Relaxed structures from a DFT study of one CO2 molecule in borosilicate glass with four B to 15 Si (modelled as Si30B8O72)

They can include metastable forms, forms that only their symmetry keeps from distorting, and reference structures, such as a clean host or a free molecule. Many lattices were held, and may come from another functional. Learned potentials proposed many of the starting structures, and made any amorphous part.

A cell of the film with one added CO2 (8 B, 1 C, 74 O and 30 Si atoms), relaxed in r2SCAN+rVV10:
113
Lattice="11.7856 0.0793 0.0335 0.0795 11.3864 0.1625 0.0335 0.163 11.7142" pbc="T T T"
Si 0.331 0.466 0.073
Si 5.614 4.136 0.237
O 5.377 9.309 0.156
O 5.991 0.407 0.517
O 9.226 3.187 0.589
O 7.632 7.162 0.817
Si 8.576 8.441 1.162
Si 6.136 10.266 1.197
O 7.669 9.772 1.252
O 0.609 0.706 1.645
B 9.71 3.342 1.849
O 5.792 3.77 1.808
O 1.489 5.785 2.152
O 10.49 2.375 2.393
O 11.749 7.655 2.378
O 1.229 3.187 2.486
O 9.448 4.499 2.531
Si 0.231 1.913 2.647
O 9.224 8.27 2.629
O 5.373 10.126 2.619
B 1.161 7.004 2.686
O 3.592 4.358 2.976
Si 1.996 4.514 3.02
O 7.736 0.816 3.069
Si 5.094 3.836 3.256
Si 10.495 7.683 3.398
O 1.973 7.601 3.592
B 10.056 4.88 3.708
O 5.019 2.39 4.001
O 10.205 6.2 3.952
O 0.342 1.273 4.121
Si 5.216 9.555 4.106
O 2.951 0.815 4.191
C 7.936 0.908 4.216
O 5.933 4.788 4.259
O 6.159 8.254 4.312
O 1.361 10.139 4.323
O 10.529 3.962 4.603
O 1.594 4.837 4.557
O 3.734 9.142 4.561
Si 1.485 0.273 4.654
O 10.884 8.544 4.725
Si 2.168 8.775 4.679
Si 3.926 1.803 5.043
O 5.696 10.69 5.172
O 8.456 8.949 5.346
O 8.151 1.007 5.361
Si 7.177 7.992 5.54
O 7.518 6.412 5.563
O 3.072 2.991 5.712
Si 6.605 5.072 5.706
Si 2.01 4.172 5.974
Si 9.931 8.845 5.998
O 7.651 3.918 6.117
O 1.759 8.224 6.144
O 1.448 0.392 6.243
Si 10.861 4.057 6.198
O 4.59 0.983 6.278
B 5.032 11.061 6.322
O 0.605 3.575 6.551
O 10.713 5.607 6.626
O 5.424 5.281 6.801
O 10.403 10.168 6.777
O 2.76 5.262 6.903
O 9.762 3.135 6.955
B 8.39 3.217 7.04
O 6.584 8.372 6.989
O 9.852 7.71 7.141
O 4.67 10.161 7.284
B 9.876 6.375 7.358
O 4.143 7.523 7.4
Si 4.111 5.89 7.537
B 1.503 8.435 7.475
Si 5.216 8.699 7.749
Si 1.277 11.289 7.895
O 1.391 9.683 8.002
O 7.747 2.586 8.061
O 11.49 0.401 8.269
O 1.317 7.379 8.328
Si 10.28 10.803 8.27
O 9.111 5.831 8.371
O 8.857 11.549 8.358
O 2.34 0.562 8.64
Si 8.035 1.323 9.031
O 4.157 5.563 9.118
O 5.513 8.762 9.328
O 10.374 9.695 9.443
O 6.626 0.832 9.639
O 11.244 6.264 9.747
Si 9.827 5.517 9.796
Si 0.817 7.017 9.838
O 10.143 3.946 9.94
Si 2.941 0.164 10.079
O 8.951 1.659 10.315
O 3.386 9.971 10.295
O 4.19 1.1 10.407
O 1.941 6.058 10.516
Si 3.562 5.981 10.572
Si 4.571 8.924 10.636
O 0.468 8.333 10.736
Si 5.702 1.373 10.86
Si 10.964 9.397 10.926
Si 9.947 2.726 10.966
O 8.939 6.072 11.002
O 4.012 7.469 11.013
O 5.91 2.952 11.098
O 1.818 0.484 11.163
O 11.362 2.015 11.269
O 6.738 5.397 11.524
O 4.16 4.9 11.627
B 7.782 6.249 11.696
O 11.386 10.756 11.688
O 9.774 8.731 11.776

A cell of the film with one added CO2 (8 B, 1 C, 74 O and 30 Si atoms), relaxed in r2SCAN+rVV10:
113
Lattice="11.7856 0.0793 0.0335 0.0795 11.3864 0.1625 0.0335 0.163 11.7142" pbc="T T T"
Si 0.338 0.465 0.075
Si 5.604 4.132 0.234
O 5.395 9.315 0.156
O 6.016 0.405 0.528
O 9.22 3.164 0.585
O 7.59 7.176 0.788
Si 8.553 8.425 1.186
Si 6.125 10.266 1.221
O 7.659 9.767 1.34
O 0.652 0.721 1.636
B 9.724 3.34 1.836
O 5.786 3.78 1.806
O 1.483 5.804 2.149
O 10.526 2.381 2.366
O 11.753 7.687 2.37
O 1.258 3.205 2.469
O 9.467 4.493 2.52
Si 0.268 1.926 2.636
O 9.196 8.176 2.641
O 5.337 10.145 2.629
B 1.16 7.024 2.681
O 3.602 4.406 2.984
Si 2.004 4.538 3.018
C 8.823 0.277 3.211
O 7.859 0.937 3.168
Si 5.094 3.847 3.258
Si 10.505 7.663 3.399
O 9.867 11.006 3.417
O 1.972 7.61 3.595
B 10.082 4.857 3.701
O 10.279 6.167 3.945
O 4.992 2.403 3.991
O 0.375 1.305 4.116
Si 5.203 9.571 4.121
O 2.964 0.792 4.206
O 5.944 4.789 4.262
O 6.161 8.274 4.301
O 1.35 10.142 4.331
O 10.52 3.928 4.604
O 1.582 4.84 4.554
O 3.726 9.143 4.583
Si 1.486 0.276 4.657
O 10.883 8.509 4.736
Si 2.158 8.779 4.687
Si 3.925 1.804 5.046
O 5.687 10.691 5.194
O 8.456 8.957 5.353
Si 7.172 8.005 5.532
O 7.517 6.425 5.556
O 3.054 2.986 5.709
Si 6.605 5.085 5.708
Si 2.002 4.175 5.971
Si 9.931 8.838 6
O 7.654 3.938 6.138
O 1.745 8.222 6.149
O 1.43 0.396 6.246
Si 10.85 4.048 6.198
O 4.59 0.997 6.29
B 5.026 11.072 6.338
O 0.597 3.586 6.557
O 10.679 5.597 6.619
O 5.422 5.299 6.801
O 10.409 10.159 6.783
O 2.758 5.266 6.894
O 9.755 3.119 6.958
O 6.569 8.379 6.979
B 8.386 3.236 7.059
O 9.844 7.709 7.152
O 4.667 10.176 7.309
B 9.86 6.372 7.362
O 4.131 7.533 7.41
Si 4.103 5.899 7.536
B 1.49 8.434 7.479
Si 5.211 8.706 7.753
Si 1.275 11.288 7.898
O 1.382 9.682 8.007
O 8.774 0.186 8.15
O 7.738 2.599 8.076
O 11.489 0.4 8.28
O 1.297 7.38 8.333
Si 10.275 10.808 8.27
O 9.102 5.831 8.383
O 2.352 0.55 8.634
Si 8.039 1.325 9.028
O 4.141 5.566 9.117
O 5.53 8.753 9.331
O 10.333 9.722 9.465
O 6.637 0.827 9.647
Si 9.82 5.516 9.806
O 11.239 6.257 9.762
Si 0.803 7.029 9.847
O 10.133 3.943 9.941
Si 3.028 11.527 10.235
O 8.976 1.636 10.303
O 3.396 9.949 10.29
O 4.198 1.07 10.421
O 1.938 6.088 10.53
Si 3.559 5.984 10.575
Si 4.59 8.914 10.64
O 0.435 8.346 10.735
Si 5.708 1.362 10.868
Si 10.936 9.413 10.943
Si 9.955 2.717 10.962
O 8.934 6.07 11.016
O 4.039 7.46 11.028
O 1.812 0.45 11.144
O 5.902 2.943 11.102
O 11.376 2.019 11.267
O 6.726 5.39 11.505
O 4.147 4.889 11.621
B 7.762 6.251 11.684
O 11.366 10.768 11.71
O 9.746 8.753 11.8

A cell of the film with one added CO2 (8 B, 1 C, 74 O and 30 Si atoms), relaxed in r2SCAN+rVV10:
113
Lattice="11.7856 0.0793 0.0335 0.0795 11.3864 0.1625 0.0335 0.163 11.7142" pbc="T T T"
Si 0.266 0.394 0.089
Si 5.622 4.111 0.201
O 11.424 10.418 0.186
O 6.108 0.414 0.468
O 9.129 3.16 0.656
O 7.634 7.107 0.851
Si 8.582 8.383 1.205
Si 6.189 10.278 1.174
O 7.703 9.737 1.274
O 0.718 0.782 1.585
O 5.769 3.743 1.771
B 9.732 3.38 1.857
O 1.423 5.77 2.176
O 10.626 2.478 2.317
O 11.754 7.703 2.419
Si 0.327 1.945 2.636
O 1.387 3.165 2.635
O 9.456 4.521 2.554
O 5.403 10.174 2.586
B 1.157 7.014 2.684
O 9.216 8.236 2.68
O 3.644 4.527 3.002
Si 2.04 4.572 3.082
Si 5.106 3.879 3.232
Si 10.508 7.689 3.448
O 2.033 7.604 3.534
B 10.081 4.884 3.727
O 4.962 2.439 3.965
O 10.261 6.195 3.986
O 0.324 1.221 4.075
Si 5.252 9.592 4.075
O 2.945 0.806 4.181
O 6.023 4.794 4.199
O 6.213 8.302 4.27
O 1.384 10.116 4.285
O 3.774 9.146 4.522
Si 1.48 0.25 4.627
O 10.535 3.949 4.615
O 1.63 4.921 4.614
Si 2.212 8.766 4.635
O 10.881 8.54 4.788
Si 3.903 1.823 5.019
O 5.707 10.722 5.151
O 8.468 8.986 5.411
O 7.541 6.452 5.544
Si 7.186 8.029 5.532
O 3.038 2.993 5.699
Si 6.641 5.102 5.66
Si 2.01 4.189 6.01
O 7.694 3.963 6.095
O 1.783 8.2 6.09
Si 9.934 8.843 6.067
O 1.417 0.366 6.215
O 4.589 1.012 6.248
Si 10.853 4.051 6.211
B 5.018 11.088 6.283
O 0.598 3.587 6.56
O 10.678 5.596 6.645
O 5.432 5.307 6.724
O 10.417 10.151 6.866
O 9.757 3.114 6.966
B 8.385 3.225 7.019
O 2.779 5.233 6.973
O 6.541 8.382 6.966
O 9.838 7.699 7.205
O 4.623 10.176 7.224
B 9.869 6.36 7.408
O 4.113 7.53 7.379
B 1.485 8.401 7.412
Si 4.147 5.897 7.52
Si 5.169 8.726 7.709
Si 1.32 11.252 7.871
O 7.686 2.565 7.983
O 1.404 9.642 7.963
O 8.817 0.216 8.233
O 1.212 7.343 8.239
O 11.557 0.387 8.307
Si 10.313 10.83 8.341
O 9.137 5.806 8.442
O 2.458 0.469 8.558
Si 7.928 1.327 8.994
O 4.298 5.607 9.103
O 5.459 8.824 9.287
O 1.86 3.32 9.388
O 6.484 0.81 9.513
O 10.364 9.773 9.56
O 11.321 6.105 9.788
Si 0.823 6.98 9.777
Si 9.86 5.444 9.852
O 10.115 3.859 10.001
Si 2.984 11.521 10.231
O 8.658 1.729 10.368
O 2.043 6.121 10.413
O 3.327 9.942 10.384
O 4.127 1.051 10.538
C 1.496 3.51 10.481
Si 3.655 6.016 10.536
Si 4.579 8.947 10.639
O 0.446 8.266 10.694
Si 5.678 1.348 10.829
O 1.651 0.529 10.968
Si 9.778 2.658 11.022
O 5.877 2.932 11.043
Si 10.971 9.334 10.999
O 8.998 6.023 11.07
O 4.11 7.471 11.05
O 11.083 1.76 11.264
O 6.774 5.351 11.499
O 1.143 3.695 11.579
O 4.176 4.895 11.587
B 7.814 6.2 11.723
O 9.775 8.634 11.809
O 5.465 9.514 11.827

A cell of the film with one added CO2 (8 B, 1 C, 74 O and 30 Si atoms), relaxed in r2SCAN+rVV10:
113
Lattice="11.7856 0.0793 0.0335 0.0795 11.3864 0.1625 0.0335 0.163 11.7142" pbc="T T T"
Si 0.316 0.424 0.153
O 5.361 9.267 0.241
Si 5.598 4.094 0.32
O 5.975 0.365 0.596
O 9.207 3.137 0.67
O 7.613 7.122 0.898
Si 8.557 8.4 1.247
O 7.649 9.73 1.347
Si 6.117 10.226 1.282
O 0.6 0.666 1.724
B 9.694 3.294 1.929
O 5.774 3.729 1.892
O 1.472 5.745 2.234
O 10.476 2.328 2.473
O 11.739 7.621 2.46
O 1.214 3.146 2.569
O 9.433 4.451 2.611
Si 0.218 1.869 2.728
O 9.21 8.224 2.71
O 5.352 10.094 2.703
B 1.148 6.964 2.768
O 7.712 0.866 3.115
O 3.575 4.319 3.061
Si 1.979 4.474 3.103
Si 5.076 3.794 3.339
Si 10.483 7.639 3.478
O 1.962 7.557 3.677
B 10.044 4.834 3.786
O 10.199 6.154 4.026
O 4.999 2.348 4.083
O 0.325 1.228 4.201
Si 5.2 9.518 4.19
O 2.935 0.77 4.272
C 7.945 0.915 4.259
O 5.915 4.745 4.343
O 6.144 8.217 4.389
O 1.345 10.094 4.405
O 1.574 4.798 4.639
O 3.719 9.103 4.649
Si 1.469 0.228 4.734
O 10.512 3.916 4.685
O 10.869 8.498 4.807
Si 2.153 8.731 4.764
Si 3.907 1.76 5.125
O 5.682 10.651 5.258
O 8.192 0.97 5.401
O 8.441 8.908 5.425
O 7.501 6.373 5.639
Si 7.162 7.953 5.617
O 3.05 2.948 5.791
Si 6.589 5.032 5.788
Si 1.993 4.132 6.056
Si 9.915 8.803 6.079
O 7.638 3.88 6.198
O 1.743 8.182 6.229
O 1.43 0.348 6.323
Si 10.844 4.017 6.28
O 4.569 0.942 6.361
B 5.016 11.021 6.407
O 0.588 3.538 6.635
O 10.692 5.568 6.703
O 5.411 5.241 6.886
O 10.39 10.126 6.857
O 9.747 3.095 7.039
O 2.747 5.221 6.982
B 8.375 3.177 7.121
O 6.568 8.332 7.068
O 9.834 7.671 7.224
B 9.858 6.335 7.44
O 4.657 10.121 7.372
O 4.129 7.482 7.486
Si 4.096 5.849 7.62
B 1.485 8.393 7.559
Si 5.204 8.658 7.832
Si 1.259 11.248 7.976
O 7.729 2.542 8.138
O 1.369 9.642 8.086
O 11.472 0.362 8.35
Si 10.263 10.762 8.349
O 1.301 7.338 8.413
O 8.839 11.507 8.433
O 9.096 5.791 8.455
O 2.325 0.52 8.718
Si 8.019 1.281 9.109
O 4.138 5.52 9.201
O 5.506 8.718 9.411
O 10.355 9.656 9.524
O 6.609 0.793 9.719
O 11.229 6.219 9.833
Si 9.811 5.476 9.88
Si 0.8 6.978 9.923
O 10.124 3.904 10.022
Si 3.007 11.507 10.319
O 8.94 1.612 10.39
O 3.377 9.928 10.37
O 4.173 1.06 10.487
O 1.925 6.021 10.603
Si 3.546 5.941 10.655
Si 4.561 8.881 10.718
O 0.447 8.293 10.819
Si 5.686 1.332 10.94
Si 9.932 2.681 11.046
Si 10.943 9.358 11.008
O 8.923 6.03 11.086
O 4 7.428 11.095
O 1.801 0.434 11.239
O 5.894 2.911 11.181
O 11.35 1.975 11.348
O 6.723 5.354 11.607
O 4.144 4.859 11.71
B 7.766 6.208 11.779
O 11.364 10.718 11.771
O 9.751 8.695 11.857

A cell of the film with one added CO2 (8 B, 1 C, 74 O and 30 Si atoms), relaxed in r2SCAN+rVV10:
113
Lattice="11.7856 0.0793 0.0335 0.0795 11.3864 0.1625 0.0335 0.163 11.7142" pbc="T T T"
Si 5.594 4.21 0.253
O 5.89 0.413 0.607
O 9.516 3.681 0.614
O 7.596 7.271 0.719
Si 8.587 8.505 1.096
Si 6.135 10.214 1.063
O 7.703 9.857 1.185
O 0.556 0.803 1.51
O 5.818 3.913 1.825
B 9.936 3.692 1.902
O 1.262 5.647 2.19
O 10.582 2.616 2.425
O 11.647 7.643 2.368
O 5.3 9.794 2.388
Si 0.257 1.919 2.628
O 1.387 3.08 2.592
O 9.694 4.833 2.612
O 9.139 8.256 2.591
B 1.007 6.9 2.68
O 3.592 4.51 2.974
Si 1.989 4.496 3.083
Si 5.062 3.89 3.24
Si 10.432 7.83 3.422
O 1.858 7.43 3.58
O 4.952 2.382 3.826
B 10.143 5.119 3.876
Si 5.225 9.302 3.917
O 2.945 0.74 4
O 0.31 1.105 4.022
O 10.23 6.432 4.237
O 6.298 8.116 4.176
O 1.479 10.014 4.189
O 5.886 4.744 4.328
O 3.78 8.781 4.399
Si 1.517 0.155 4.515
O 1.611 4.787 4.635
Si 2.185 8.617 4.609
O 10.761 8.914 4.593
O 10.515 4.114 4.714
Si 3.922 1.71 4.869
O 5.612 10.526 4.915
Si 7.135 7.86 5.538
O 3.069 2.852 5.611
O 7.505 6.295 5.636
O 8.413 8.82 5.595
Si 6.569 4.973 5.77
Si 2.001 3.986 5.991
Si 9.961 8.98 6.004
B 4.918 10.902 6.036
O 1.547 0.262 6.107
O 4.614 0.848 6.053
O 7.606 3.8 6.143
O 1.685 8.158 6.081
Si 10.909 4.026 6.289
O 0.604 3.328 6.512
O 11.029 5.543 6.822
O 10.231 10.348 6.815
O 5.391 5.15 6.874
O 6.283 8.207 6.86
O 4.32 9.98 6.867
O 9.748 3.159 7.011
O 10.377 7.786 6.991
B 8.378 3.227 7.115
O 2.719 4.96 7.055
O 3.904 7.318 7.218
B 10.189 6.484 7.309
B 1.489 8.367 7.423
Si 4.863 8.585 7.491
Si 4.041 5.73 7.564
O 6.927 10.751 7.622
Si 1.445 11.227 7.787
O 1.464 9.624 7.946
O 11.704 0.424 8.206
O 7.758 2.681 8.199
O 9.225 6.11 8.224
O 1.305 7.348 8.322
Si 10.425 10.93 8.324
C 7.366 10.005 8.41
O 2.55 0.471 8.5
O 9.089 0.462 8.547
O 5.059 8.816 9.065
O 4.163 5.611 9.168
O 7.826 9.267 9.186
Si 8.106 1.515 9.262
O 10.535 9.715 9.381
Si 9.792 5.704 9.691
O 6.728 0.865 9.794
O 10.066 4.118 9.808
O 11.224 6.395 9.853
Si 0.834 7.084 9.863
Si 2.952 0.246 10.045
O 4.241 1.125 10.362
O 1.938 6.109 10.548
O 3.254 10.054 10.522
O 8.783 2.024 10.629
Si 3.555 6.037 10.611
Si 4.465 8.983 10.554
O 8.789 6.256 10.787
O 0.559 8.419 10.762
Si 5.706 1.404 10.939
Si 11.04 9.471 10.902
O 1.768 0.795 10.955
Si 9.968 3.034 10.994
O 4.013 7.527 11.061
O 11.328 2.196 11.158
O 5.875 2.986 11.176
O 6.689 5.47 11.474
O 5.609 9.551 11.513
Si 0.338 0.807 11.644
B 7.7 6.371 11.579
O 11.418 10.897 11.56
O 4.129 4.952 11.669
O 9.844 8.828 11.772

A cell of the film with one added CO2 (8 B, 1 C, 74 O and 30 Si atoms), relaxed in r2SCAN+rVV10:
113
Lattice="11.4489 -0.1005 -0.371 -0.1003 11.3766 -0.0489 -0.3715 -0.049 11.5936" pbc="T T T"
O 6.843 5.471 -0.107
O 10.388 7.152 0.127
Si 2.665 10.537 0.121
O 6.937 1.978 0.368
O 0.92 5.404 0.403
Si 4.986 8.823 0.355
O 4.186 7.453 0.694
Si 10.176 8.642 0.732
O 11.269 3.344 0.829
O 4.055 10.057 0.834
B 0.975 4.149 0.938
O 6.47 8.797 0.974
O 2.155 3.568 1.253
O 8.998 4.648 1.285
Si 7.469 5.16 1.348
O 1.742 11.146 1.305
O 4.554 2.638 1.528
Si 6.167 2.493 1.685
O 8.976 8.584 1.804
Si 10.173 3.772 1.939
O 0.059 9.229 1.872
O 4.118 5.212 1.952
Si 3.502 3.723 2.103
O 6.684 3.972 2.091
Si 3.815 6.776 2.104
Si 7.465 8.16 2.095
O 7.368 6.545 2.157
O 11.068 0.245 2.295
Si 0.682 10.617 2.413
O 2.274 7.04 2.524
O 9.714 2.435 2.723
O 6.436 1.457 2.898
O 10.929 4.754 2.976
O 4.73 7.442 3.253
Si 10.556 1.244 3.452
O 7.001 8.747 3.519
O 3.166 3.515 3.679
B 10.656 5.857 3.716
O -0.027 7.07 3.876
O 1.346 10.343 3.869
Si 1.591 7.012 3.991
Si 5.522 8.52 4.142
O 4.763 9.941 4.159
O 9.572 0.518 4.507
Si 6.024 1.564 4.456
O 0.38 1.899 4.665
O 9.738 5.84 4.734
O 4.623 0.831 4.813
O 5.92 3.124 4.843
O 2.004 5.661 4.759
O 1.992 8.305 4.87
B 1.222 9.444 4.9
B 4.286 10.883 5.014
Si 2.842 4.318 5.053
O 7.156 0.902 5.382
O 5.709 7.909 5.602
Si 8.704 1.07 5.759
O 4.185 4.772 5.829
O 0.352 9.667 5.935
O 2.037 3.345 6.043
Si 1.146 2.01 6.092
O 9.117 2.609 6.115
Si 5.553 3.983 6.152
O 3.638 10.502 6.16
Si 10.243 5.868 6.281
O 2.097 0.765 6.393
O 6.701 5.075 6.423
O 10.989 4.47 6.593
O -0.215 7.218 6.869
O 9.58 9.092 6.961
O 6.962 9.771 7.027
B 2.812 11.256 6.954
O 8.972 0.21 7.092
Si 10.335 3.078 7.101
Si 6.073 8.419 7.072
Si -0.304 8.813 7.164
O 0.08 2.09 7.322
O 9.026 5.887 7.316
O 5.382 2.989 7.42
Si 7.465 5.829 7.619
Si 8.466 10.114 7.554
O 7.009 7.348 7.817
O 4.679 8.461 7.863
O 2.773 11.03 8.31
O 0.517 9.125 8.52
O 9.775 3.136 8.605
Si 5.272 2.496 8.954
O 7.16 5.063 9.008
O 3.99 1.561 9.135
O 8.447 10.081 9.15
O 2.607 7.626 9.233
Si 4.205 7.792 9.242
B 3.221 0.472 9.396
O 6.624 1.685 9.359
O 4.891 6.353 9.529
Si 1.211 8.282 9.718
B 9.399 3.726 9.788
O 5.094 3.774 9.941
Si 5.883 5.182 10.016
O 9.877 4.964 10.131
O 0.191 7.08 10.085
O -0.239 0.525 10.206
C 0.315 1.554 10.231
O 0.873 2.58 10.25
O 4.717 8.859 10.348
B 8.723 10.519 10.405
O 8.57 3 10.611
O 2.774 0.242 10.668
Si 7.558 1.727 10.692
Si 10.857 6.068 10.793
O 8.377 0.356 10.906
O 1.517 9.257 10.981
O 9.434 9.692 11.216

A cell of the film with one added CO2 (8 B, 1 C, 74 O and 30 Si atoms), relaxed in r2SCAN+rVV10:
113
Lattice="11.4489 -0.1005 -0.371 -0.1003 11.3766 -0.0489 -0.3715 -0.049 11.5936" pbc="T T T"
O 10.315 7.188 -0.158
O 6.864 5.471 -0.031
Si 2.409 10.357 -0.029
O 0.983 5.6 0.268
Si 4.766 8.628 0.292
O 7.164 2.147 0.525
Si 10.162 8.668 0.479
O 4.133 7.186 0.688
O 3.637 9.674 0.801
B 1.17 4.386 0.867
O 6.245 8.729 0.903
O 5.523 0.141 1.089
O 0.086 3.569 1.116
O 1.437 11.005 1.08
O 2.424 3.97 1.19
O 9.197 4.755 1.192
O 8.804 8.803 1.323
Si 7.66 5.25 1.36
O 4.779 2.895 1.581
C 4.605 0.309 1.796
Si 6.38 2.671 1.825
Si 10.344 3.787 1.8
O -0.054 9.043 1.85
Si 7.428 8.264 1.91
O 7.56 6.665 2.113
Si 3.66 3.877 2.214
Si 3.864 6.822 2.24
O 10.909 0.056 2.271
O 6.974 4.106 2.258
Si 0.543 10.473 2.319
O 9.82 2.401 2.439
O 4.365 5.316 2.438
O 3.699 0.517 2.498
O 2.302 6.964 2.637
O 11.055 4.636 2.973
O 6.532 1.641 3.068
O 4.713 7.802 3.192
Si 10.493 1.204 3.315
O 7.102 8.889 3.362
O 3.142 3.475 3.699
B 10.701 5.7 3.735
O 1.325 10.207 3.712
O -0.055 6.965 3.918
Si 1.564 6.943 4.077
Si 5.678 8.699 4.111
O 5.05 10.17 4.283
O 9.415 0.669 4.384
O 0.343 1.777 4.543
Si 6.058 1.718 4.608
O 9.776 5.574 4.735
B 1.105 9.383 4.784
O 1.952 5.593 4.861
O 1.915 8.273 4.931
O 4.661 0.991 4.989
O 5.942 3.274 4.97
Si 2.788 4.233 5.097
B 4.444 11.021 5.15
O 5.902 7.96 5.517
O 7.141 1.025 5.562
O 0.09 9.603 5.681
Si 8.723 1.135 5.764
Si 1.113 1.837 5.968
O 1.997 3.172 5.994
O 4.057 4.696 5.981
O 2.027 0.543 6.207
O 9.169 2.639 6.199
Si 5.475 4.02 6.314
Si 10.241 5.724 6.288
O 3.8 10.553 6.261
O 11.134 7.054 6.394
O 6.518 5.2 6.593
Si 11.036 8.655 6.615
O 11.08 4.412 6.727
B 2.814 11.236 6.926
O 9.088 0.158 6.984
Si 6.142 8.414 7.04
O 9.502 9.017 6.969
O 6.935 9.827 7.041
O 0.101 1.934 7.232
Si 10.451 2.979 7.155
O 8.995 5.734 7.285
O 5.395 2.966 7.546
Si 8.461 10.134 7.521
Si 7.467 5.857 7.701
O 7.128 7.418 7.842
O 4.716 8.33 7.779
O 0.571 9.088 8.222
O 2.697 11.123 8.282
O 10.004 2.919 8.696
O 2.562 7.498 9.033
Si 5.3 2.459 9.083
O 7.204 5.111 9.106
Si 4.157 7.688 9.14
O 8.413 10.241 9.112
O 4.034 1.506 9.296
B 3.192 0.445 9.432
Si 1.149 8.183 9.431
O 6.662 1.677 9.51
O 4.892 6.301 9.539
B 9.553 3.61 9.787
O 0.09 7.008 9.755
O 5.132 3.758 10.043
O 9.96 4.888 10.023
Si 5.908 5.172 10.09
O 4.499 8.769 10.294
B 8.836 10.607 10.346
O 8.695 2.978 10.637
Si 10.855 6.088 10.596
O 2.719 0.107 10.669
O 1.308 9.141 10.723
Si 7.654 1.746 10.8
O 8.466 0.362 11.001
O 9.742 9.796 10.969

A cell of the film with one added CO2 (8 B, 1 C, 74 O and 30 Si atoms), relaxed in r2SCAN+rVV10:
113
Lattice="11.4489 -0.1005 -0.371 -0.1003 11.3766 -0.0489 -0.3715 -0.049 11.5936" pbc="T T T"
O 6.687 5.49 -0.101
O 10.42 7.261 0.093
Si 2.611 10.505 0.094
Si 4.796 8.683 0.241
O 6.846 2.079 0.32
O 0.841 5.373 0.371
O 3.833 7.408 0.561
Si 10.081 8.729 0.682
O 11.087 3.362 0.788
O 6.258 8.317 0.784
O 3.993 9.977 0.796
B 0.821 4.126 0.931
O 6.712 10.842 0.935
O 8.745 4.388 1.233
O 1.958 3.489 1.288
Si 7.303 5.081 1.336
O 1.71 11.086 1.301
O 4.364 2.607 1.43
Si 5.974 2.509 1.615
O 8.77 8.557 1.596
O 11.3 9.257 1.588
C 7.586 11.088 1.669
Si 10.037 3.78 1.942
O 3.881 5.201 1.875
Si 3.576 6.765 2.014
Si 7.321 8.002 1.958
Si 3.34 3.691 2.071
O 6.393 3.996 2.086
O 7.402 6.414 2.227
O 8.573 -0.063 2.437
O 11.236 0.431 2.408
O 2.07 7.046 2.537
Si 0.665 10.661 2.459
O 6.262 1.492 2.841
O 10.722 4.983 2.768
O 9.772 2.529 2.927
O 4.566 7.444 3.106
O 6.827 8.754 3.292
Si 10.705 1.372 3.596
O 3.116 3.499 3.672
B 10.538 5.907 3.737
O 1.366 10.29 3.875
Si 1.485 7.008 4.046
O -0.132 7.131 4.03
Si 5.384 8.51 3.995
O 4.652 9.941 4.075
Si 6.062 1.594 4.443
O 0.534 2.109 4.741
O 1.895 5.614 4.742
O 9.864 0.618 4.752
O 5.89 3.136 4.84
O 9.716 5.712 4.813
O 4.753 0.784 4.936
O 1.972 8.269 4.928
B 1.218 9.424 4.927
Si 2.853 4.352 5.036
B 4.291 10.853 5.018
O 7.349 1.033 5.21
O 5.667 7.911 5.45
O 4.225 4.912 5.685
Si 8.811 1.163 5.851
O 0.333 9.677 5.943
Si 5.514 4.036 6.113
O 3.619 10.445 6.141
Si 1.283 2.087 6.178
O 2.225 3.39 6.162
O 9.211 2.667 6.337
O 2.18 0.786 6.397
O 6.722 5.049 6.406
Si 10.24 5.84 6.353
O 11.141 7.159 6.523
O 11.088 4.516 6.718
Si 11.048 8.757 6.776
Si 6.018 8.399 6.936
O 9.481 9.157 6.877
O 6.859 9.789 6.934
B 2.837 11.225 6.954
O 8.843 0.259 7.183
Si 10.49 3.108 7.261
O 0.23 2.133 7.414
O 5.218 3.081 7.39
O 9.02 5.81 7.394
Si 8.346 10.126 7.519
Si 7.44 5.831 7.609
O 7.008 7.368 7.668
O 4.63 8.393 7.735
O 2.795 10.977 8.306
O 0.349 9.183 8.542
O 10.071 3.158 8.807
Si 5.08 2.552 8.911
O 7.043 5.139 9.008
O 3.768 1.652 9.088
O 2.482 7.667 9.055
Si 4.083 7.794 9.113
O 8.315 10.013 9.122
O 6.407 1.693 9.312
B 3.119 0.484 9.381
O 4.76 6.371 9.485
Si 1.118 8.292 9.66
B 9.388 3.769 9.828
O 4.966 3.814 9.924
Si 5.759 5.22 10.001
O 0.154 7.043 10.028
O 9.72 5.046 10.211
O 4.527 8.857 10.245
B 8.617 10.568 10.327
O 8.382 3.073 10.442
Si 7.408 1.794 10.589
O 2.71 0.228 10.655
O 8.295 0.448 10.738
Si 10.806 6.102 10.78
O 1.439 9.241 10.94
O 9.373 9.83 11.192
